r2SCAN+rVV10 run on m-phase ZrO2 (P21/c) containing scandium at 12.5% and tungsten at 6.25% of all cations, stress-free, one quasi-random Zr26Sc4W2O64 cell finished: CN_eff(Sc) = 6.6, average bond length of Sc = 2.151 Å, CN_eff(Zr) = 6.7, average bond length of Zr = 2.137 Å, CN_eff(W) = 6.2, average bond length of W = 1.967 Å